According to G0W0@r2SCAN, tetragonal indium sulfide (start: r²SCAN, carriers: electrons) has an electron effective mass m* from single-shot GW along the axis of smallest mass of 0.18 m0, a me* (G0W0, heaviest direction) of 0.20 m0, an assured electron DOS mass mde from one-shot GW of 0.18 m0, an n-type Fermi surface complexity factor Nv*K* from G0W0 of 0.9 and an assured electron Fermi-surface complexity factor Nv*K* at the G₀W₀ level of 0.9.